First-principles data

At the LAK on r²SCAN geometries level, an In atom (neighbours O at 2.14, 2.18, 2.19, 2.22, 2.24 and 2.38 Å; nearest metal Zn at 3.00 Å; 4.98 Å from the defect) at an O vacancy (charge +1; the missing O was bonded to 2 In and 1 Ga; nearest metals In at 1.5 Å, Ga at 2.6 Å, In at 2.7 Å, Zn at 3.2 Å and In at 4.7 Å) in amorphous In-Ga-Zn-O (In:Ga:Zn = 4:1:1) (remark: not checked against measurements; a learned potential made the glass; the isotropic part lacks core polarization; this form is never the stable one in HSE06) shows a ¹¹⁵In Fermi contact hyperfine coupling of 51.1 MHz, a smallest-magnitude principal value of the ¹¹⁵In hyperfine tensor of 48.7 MHz, a principal ¹¹⁵In hyperfine coupling constant of intermediate magnitude of 48.9 MHz and a largest-magnitude eigenvalue of the In-115 hyperfine matrix of 55.8 MHz.
According to HSE06 on r²SCAN geometries, an In atom (neighbours O at 2.06, 2.11, 2.11, 2.17 and 2.20 Å; H at 2.06 Å; nearest metal Zn at 3.17 Å; 2.06 Å from the defect) at interstitial H (charge 0; as H on metal; nearest metals Zn at 1.7 Å, In at 2.1 Å, Ga at 2.7 Å, Zn at 2.8 Å and Ga at 3.0 Å) in melt-quenched amorphous InGaZnO4 (quench rate 270 K/ps) (remark: a learned potential made the glass; the structure isn't a minimum in HSE06; this method's Ga and In couplings were 30 to 70% too small in two measured radicals; the isotropic part lacks core polarization; this form is never the stable one in HSE06) has a ¹¹⁵In Fermi contact hyperfine coupling of -300 MHz, a smallest-magnitude principal value of the ¹¹⁵In hyperfine tensor of -270 MHz, a principal ¹¹⁵In hyperfine coupling constant of intermediate magnitude of -311 MHz and a largest-magnitude eigenvalue of the In-115 hyperfine matrix of -318 MHz.
At the LAK on r²SCAN geometries level, an In atom (neighbours O at 2.04, 2.08, 2.09, 2.22 and 2.29 Å; nearest metal Ga at 3.24 Å; 5.14 Å from the defect) at an O vacancy (charge +1; the missing O was bonded to 3 Ga; nearest metals Ga at 2.0 Å, Ga at 2.0 Å, Ga at 2.4 Å, In at 3.4 Å and Ga at 3.7 Å) in In-Ga-O in the amorphous phase (In:Ga at. ratio 1:1) (remark: not checked against measurements; a learned potential made the glass; it may ionize in a larger cell; the isotropic part lacks core polarization; this form is never the stable one in HSE06) shows a ¹¹⁵In Fermi contact hyperfine coupling of 278 MHz, a smallest-magnitude principal value of the ¹¹⁵In hyperfine tensor of 273 MHz, a principal ¹¹⁵In hyperfine coupling constant of intermediate magnitude of 273 MHz and a largest-magnitude eigenvalue of the In-115 hyperfine matrix of 286 MHz.
At the LAK on r²SCAN geometries level, an In atom (neighbours O at 2.02, 2.05, 2.10, 2.13 and 2.33 Å; nearest metal Ga at 3.04 Å; 5.16 Å from the defect) at an O vacancy (charge +1; the missing O was bonded to 1 In, 1 Ga and 2 Zn; nearest metals Zn at 1.8 Å, In at 2.0 Å, Zn at 2.3 Å, Ga at 2.5 Å and Zn at 3.2 Å) in amorphous In-Ga-Zn-O (In:Ga:Zn = 1:1:2) (remark: not checked against measurements; a learned potential made the glass; it may ionize in a larger cell; the isotropic part lacks core polarization; this form is never the stable one in HSE06) shows a ¹¹⁵In Fermi contact hyperfine coupling of 85.0 MHz, a smallest-magnitude principal value of the ¹¹⁵In hyperfine tensor of 82.0 MHz, a principal ¹¹⁵In hyperfine coupling constant of intermediate magnitude of 83.0 MHz and a largest-magnitude eigenvalue of the In-115 hyperfine matrix of 89.0 MHz.
According to r²SCAN, an In atom (neighbours O at 2.06, 2.15, 2.17, 2.19 and 2.29 Å; nearest metal Zn at 3.02 Å; 5.62 Å from the defect) at an O vacancy (charge +1; the missing O was bonded to 1 In and 3 Zn; nearest metals Zn at 1.7 Å, Zn at 2.3 Å, Zn at 2.4 Å, In at 2.6 Å and Zn at 3.3 Å) in In-Zn-O in the amorphous phase (In:Zn at. ratio 1:5) (remark: not checked against measurements; a learned potential made the glass; this method's Ga and In couplings were 30 to 70% too small in two measured radicals; the isotropic part lacks core polarization; this form is never the stable one in HSE06) has a ¹¹⁵In Fermi contact hyperfine coupling of 98.0 MHz, a smallest-magnitude principal value of the ¹¹⁵In hyperfine tensor of 95.0 MHz, a principal ¹¹⁵In hyperfine coupling constant of intermediate magnitude of 95.0 MHz and a largest-magnitude eigenvalue of the In-115 hyperfine matrix of 103 MHz.
At the HSE06 on r²SCAN geometries level, an In atom (neighbours O at 2.15, 2.20, 2.20 and 2.30 Å; nearest metal Zn at 2.64 Å; 3.83 Å from the defect) with the most spin in its sphere at an O vacancy (charge +1; the missing O was bonded to 3 In and 1 Zn; nearest metals In at 2.3 Å, In at 2.4 Å, Zn at 2.5 Å, In at 2.8 Å and Ga at 3.0 Å) in amorphous In-Ga-Zn-O (In:Ga:Zn = 2:1:3) (remark: not checked against measurements; a learned potential made the glass; this method's Ga and In couplings were 30 to 70% too small in two measured radicals; the isotropic part lacks core polarization; this form is never the stable one in HSE06) shows a ¹¹⁵In Fermi contact hyperfine coupling of 5116 MHz, a smallest-magnitude principal value of the ¹¹⁵In hyperfine tensor of 5003 MHz, a principal ¹¹⁵In hyperfine coupling constant of intermediate magnitude of 5005 MHz and a largest-magnitude eigenvalue of the In-115 hyperfine matrix of 5340 MHz.
According to r²SCAN, an In atom (neighbours O at 2.13, 2.16, 2.16 and 2.25 Å; nearest metal In at 3.29 Å; 2.28 Å from the defect) with the most spin in its sphere at an O vacancy (charge +1; the missing O was bonded to 2 In and 1 Ga; nearest metals In at 2.3 Å, In at 2.4 Å, Ga at 2.9 Å, In at 3.0 Å and Zn at 3.4 Å) in amorphous In-Ga-Zn-O (In:Ga:Zn = 2:3:1) (remark: not checked against measurements; a learned potential made the glass; it may ionize in a larger cell; this method's Ga and In couplings were 30 to 70% too small in two measured radicals; the isotropic part lacks core polarization; this form is never the stable one in HSE06) has a ¹¹⁵In Fermi contact hyperfine coupling of 5795 MHz, a smallest-magnitude principal value of the ¹¹⁵In hyperfine tensor of 5739 MHz, a principal ¹¹⁵In hyperfine coupling constant of intermediate magnitude of 5745 MHz and a largest-magnitude eigenvalue of the In-115 hyperfine matrix of 5902 MHz.
According to LAK on r²SCAN geometries, an In atom (neighbours O at 2.10, 2.20, 2.21, 2.27, 2.31 and 2.54 Å; nearest metal Ga at 3.05 Å; 4.62 Å from the defect) at an O vacancy (charge +1; the missing O was bonded to 2 In and 2 Zn; nearest metals In at 2.0 Å, Zn at 2.2 Å, Zn at 2.6 Å, In at 3.2 Å and In at 3.5 Å) in amorphous In-Ga-Zn-O (In:Ga:Zn = 4:2:3) (remark: not checked against measurements; a learned potential made the glass; it may ionize in a larger cell; the isotropic part lacks core polarization; this form is never the stable one in HSE06) has a ¹¹⁵In Fermi contact hyperfine coupling of 254 MHz, a smallest-magnitude principal value of the ¹¹⁵In hyperfine tensor of 253 MHz, a principal ¹¹⁵In hyperfine coupling constant of intermediate magnitude of 253 MHz and a largest-magnitude eigenvalue of the In-115 hyperfine matrix of 255 MHz.
At the LAK on r²SCAN geometries level, the metal with the most spin at an O vacancy holding one H (charge 0; with one electron trapped on metals) in amorphous In-Ga oxide (In:Ga = 1:2) (remark: not checked against measurements; a learned potential made the glass; the isotropic part lacks core polarization; such forms are almost never the stable ones) shows an isotropic ¹¹⁵In hyperfine coupling (mean over 4 sites where that is In) of 6696 MHz, a lowest ¹¹⁵In Fermi contact hyperfine coupling over 4 sites where the metal in question is In of 2413 MHz, an A_iso(¹¹⁵In) (max. of 4 sites where that metal is In) of 9283 MHz and a scatter (1σ) of the isotropic ¹¹⁵In hyperfine coupling (over 4 sites where that is In) of 2983 MHz.
At the r²SCAN level, an In atom (neighbours O at 2.10, 2.11, 2.17, 2.17, 2.26 and 2.29 Å; nearest metal Ga at 2.93 Å; 5.03 Å from the defect) at an O vacancy holding one H (charge 0; as H on metal; the missing O was bonded to 1 In, 1 Ga and 1 Zn; nearest metals Zn at 1.8 Å, Ga at 1.8 Å, In at 2.5 Å, Ga at 3.1 Å and Zn at 3.2 Å) in amorphous In-Ga-Zn-O (In:Ga:Zn = 1:3:2) (remark: not checked against measurements; a learned potential made the glass; this method's Ga and In couplings were 30 to 70% too small in two measured radicals; the isotropic part lacks core polarization; this form is never the stable one in HSE06) shows a ¹¹⁵In Fermi contact hyperfine coupling of 114 MHz, a smallest-magnitude principal value of the ¹¹⁵In hyperfine tensor of 111 MHz, a principal ¹¹⁵In hyperfine coupling constant of intermediate magnitude of 111 MHz and a largest-magnitude eigenvalue of the In-115 hyperfine matrix of 120 MHz.
According to LAK on r²SCAN geometries, an In atom (neighbours O at 2.10, 2.13, 2.17, 2.20 and 2.22 Å; nearest metal Zn at 2.99 Å; 2.16 Å from the defect) at an O vacancy holding one H (charge 0; as H on metal; the missing O was bonded to 1 In and 3 Zn; nearest metals Zn at 1.9 Å, Zn at 2.0 Å, In at 2.2 Å, Zn at 2.2 Å and Zn at 3.1 Å) in amorphous In-Ga-Zn-O (In:Ga:Zn = 5:1:6) (remark: not checked against measurements; a learned potential made the glass; it may ionize in a larger cell; the isotropic part lacks core polarization; this form is never the stable one in HSE06) has a ¹¹⁵In Fermi contact hyperfine coupling of 116 MHz, a smallest-magnitude principal value of the ¹¹⁵In hyperfine tensor of 110 MHz, a principal ¹¹⁵In hyperfine coupling constant of intermediate magnitude of 111 MHz and a largest-magnitude eigenvalue of the In-115 hyperfine matrix of 127 MHz.
At the LAK on r²SCAN geometries level, an In atom (neighbours O at 2.09, 2.12, 2.15, 2.16 and 2.16 Å; nearest metal In at 3.17 Å; 5.38 Å from the defect) at an O vacancy (charge +1; the missing O was bonded to 1 In, 2 Ga and 1 Zn; nearest metals In at 1.8 Å, Ga at 2.1 Å, Zn at 2.1 Å, Ga at 2.2 Å and In at 3.8 Å) in amorphous In-Ga-Zn-O (In:Ga:Zn = 3:1:2) (remark: not checked against measurements; a learned potential made the glass; it may ionize in a larger cell; the isotropic part lacks core polarization; this form is never the stable one in HSE06) shows a ¹¹⁵In Fermi contact hyperfine coupling of 96.0 MHz, a smallest-magnitude principal value of the ¹¹⁵In hyperfine tensor of 95.0 MHz, a principal ¹¹⁵In hyperfine coupling constant of intermediate magnitude of 95.0 MHz and a largest-magnitude eigenvalue of the In-115 hyperfine matrix of 99.0 MHz.
According to r²SCAN, an In atom (neighbours O at 2.09, 2.18, 2.22, 2.22, 2.22 and 2.41 Å; nearest metal Ga at 3.26 Å; 6.27 Å from the defect) at an O vacancy holding one H (charge 0; as H on metal; the missing O was bonded to 1 In, 1 Ga and 1 Zn; nearest metals Zn at 1.9 Å, Ga at 1.9 Å, In at 2.2 Å, Ga at 3.3 Å and Ga at 3.8 Å) in amorphous In-Ga-Zn oxide (In:Ga:Zn = 3:2:1) (remark: not checked against measurements; a learned potential made the glass; this method's Ga and In couplings were 30 to 70% too small in two measured radicals; the isotropic part lacks core polarization; this form is never the stable one in HSE06) has a ¹¹⁵In Fermi contact hyperfine coupling of 107 MHz, a smallest-magnitude principal value of the ¹¹⁵In hyperfine tensor of 103 MHz, a principal ¹¹⁵In hyperfine coupling constant of intermediate magnitude of 104 MHz and a largest-magnitude eigenvalue of the In-115 hyperfine matrix of 113 MHz.
At the HSE06 on r²SCAN geometries level, an In atom (neighbours O at 2.12, 2.28, 2.28, 2.33 and 2.42 Å; nearest metal Ga at 2.97 Å; 2.02 Å from the defect) with the most spin in its sphere at an O vacancy (charge +1; the missing O was bonded to 4 In; nearest metals In at 2.0 Å, In at 2.2 Å, In at 2.3 Å, In at 3.0 Å and Ga at 3.2 Å) in In-Ga-O in the amorphous phase (In:Ga at. ratio 3:1) (remark: not checked against measurements; a learned potential made the glass; it may ionize in a larger cell; this method's Ga and In couplings were 30 to 70% too small in two measured radicals; the isotropic part lacks core polarization; this form is never the stable one in HSE06) shows a ¹¹⁵In Fermi contact hyperfine coupling of 5926 MHz, a smallest-magnitude principal value of the ¹¹⁵In hyperfine tensor of 5855 MHz, a principal ¹¹⁵In hyperfine coupling constant of intermediate magnitude of 5858 MHz and a largest-magnitude eigenvalue of the In-115 hyperfine matrix of 6064 MHz.
According to LAK on r²SCAN geometries, an In atom (neighbours O at 2.14, 2.16, 2.19, 2.22, 2.26 and 2.27 Å; nearest metal In at 3.04 Å; 3.77 Å from the defect) at an O vacancy holding one H (charge 0; as H on metal; the missing O was bonded to 3 In; nearest metals In at 2.0 Å, In at 2.1 Å, In at 2.1 Å, Ga at 3.5 Å and In at 3.8 Å) in amorphous In-Ga-Zn-O (In:Ga:Zn = 3:1:1) (remark: not checked against measurements; a learned potential made the glass; it may ionize in a larger cell; the isotropic part lacks core polarization; this form is never the stable one in HSE06) has a ¹¹⁵In Fermi contact hyperfine coupling of 82.0 MHz, a smallest-magnitude principal value of the ¹¹⁵In hyperfine tensor of 80.0 MHz, a principal ¹¹⁵In hyperfine coupling constant of intermediate magnitude of 81.0 MHz and a largest-magnitude eigenvalue of the In-115 hyperfine matrix of 86.0 MHz.
According to LAK on r²SCAN geometries, an In atom (neighbours O at 2.10, 2.15, 2.15, 2.16 and 2.22 Å; nearest metal Zn at 2.99 Å; 4.89 Å from the defect) at an O vacancy (charge +1; the missing O was bonded to 1 In and 3 Zn; nearest metals Zn at 2.0 Å, Zn at 2.2 Å, In at 2.4 Å, Zn at 2.8 Å and Zn at 3.4 Å) in In-Zn-O in the amorphous phase (In:Zn at. ratio 1:3) (remark: not checked against measurements; a learned potential made the glass; it may ionize in a larger cell; the isotropic part lacks core polarization; this form is never the stable one in HSE06) has a ¹¹⁵In Fermi contact hyperfine coupling of 50.2 MHz, a smallest-magnitude principal value of the ¹¹⁵In hyperfine tensor of 50.0 MHz, a principal ¹¹⁵In hyperfine coupling constant of intermediate magnitude of 50.1 MHz and a largest-magnitude eigenvalue of the In-115 hyperfine matrix of 50.6 MHz.